Computed values

## HfTi3NbN5 (R3m)
SevenNet-0 (machine-learned potential) results
elastic tensor component C44: 159.8 GPa

## Pb2SSe (P4/mmm)
optB88-vdW results
ΔHf: -0.7 eV/atom

## B6P5N (P31m)
HSE06@PBE results
calculated lowest direct band-gap energy E_dir: 2.012 eV

## Al6PAs3Sb2 (Pmm2), -1.2% uniaxial strain along [010]
MACE-MPA-0+D3(BJ) (machine-learned potential) results
cell volume per atom: 24 Å3/atom

## ScLaPbO4 (I4mm)
DFT-PBE results
mh* (harmonic average over directions): 0.880 m0

## HfNbV2O8 (C2/m), no spin
DFT (LDA) results
cell volume per atom: 11 Å3/atom

## VWO4 (P21/c), spin-restricted
DFT-PBE results
a: 5.543 Å
lattice parameter b: 4.810 Å
lattice constant c: 5.560 Å
ρ: 7.745 g/cm3
average nearest-neighbor distance ⟨dNN⟩: 1.968 Å

## Ge8S3Se5 (C2/m), at a pressure of 1.5 GPa
DFT-r2SCAN results
a: 13.44 Å
lattice parameter b: 7.767 Å
lattice constant c: 6.729 Å
ρ: 5.378 g/cm3
average nearest-neighbor distance ⟨dNN⟩: 2.722 Å
shortest bond length from Ge to its first coordination sphere: 2.699 Å

## tetragonal KSbF6 (P42/mcm)
DFT-PBEsol results
ΔHf: -2.6 eV/atom

## V2S3Se (P-6m2)
PBE+D3(BJ) results
cell volume per atom: 17 Å3/atom

## MnRbSb (P4/nmm), +3% (001) biaxial strain, out-of-plane dimension fixed
DFT-PBEsol results
magnetic moment per atom: 0.0 μB per atom

## Cu7MnSb4 (Amm2), uniaxial strain ε = -1% along [001]
DFT-PBE results
a: 4.049 Å
lattice parameter b: 8.083 Å
lattice constant c: 12.30 Å
ρ: 8.144 g/cm3
average nearest-neighbor distance ⟨dNN⟩: 2.619 Å
shortest bond length from Mn to its first coordination sphere: 2.600 Å